DFT results

We ran r2SCAN+rVV10//rev-vdW-DF2 on bond scission in Mo(C₆H₆)₂* to give Mo(C₆H₆)* and C₆H₆* on Mo(110) with a pre-existing NH adlayer of density 4.6 nm⁻² (1.75 nm² cell) (remark: the same calculation in rev-vdW-DF2 missed its lab check on clean surfaces' barriers; any barrier to entering the layer is left out; the saddle is mainly another motion than the bond's breaking) and found that its TS energy vs. gas-phase reactant is -0.43 eV. We ran r2SCAN+rVV10//rev-vdW-DF2 on the reaction Rh(CH2CHCH2)3* → Rh(CH2CHCH2)2(CH2CHCH)* + H* on Rh(111) precovered with 5.1 H per nm² (1.57 nm² cell) (remark: the same calculation in rev-vdW-DF2 missed its lab check on clean surfaces' barriers; any barrier to entering the layer is left out; the slab's lower magnetic state isn't used) and found that its TS energy vs. gas-phase reactant is -1.09 eV. When the reaction Al(Me-amd)(CH3)2* → Al(Me-amd)(CH3)* + CH3* on Ru(0001) (Me-amd: N,N'-dimethylacetamidinate) is calculated with r2SCAN+rVV10//rev-vdW-DF2 (remark: the same calculation in rev-vdW-DF2 missed its lab check), the TS energy vs. gas-phase reactant is -3.02 eV. When O₂* → 2 O* on PF₃-precovered Ir(111) (2.9 PF₃/nm²) (1.03 nm² cell) is calculated with rev-vdW-DF2 (remark: this method missed its lab check on clean surfaces' barriers; any barrier to entering the layer is left out), the TS energy vs. gas-phase reactant is -1.41 eV.